First-principles data

Calculations on the (1 1 0) surface plane of cubic AuSnBi (F-43m) (thickness t = 4.8 Å) with r2SCAN yield a surface energy of 0.34 J/m².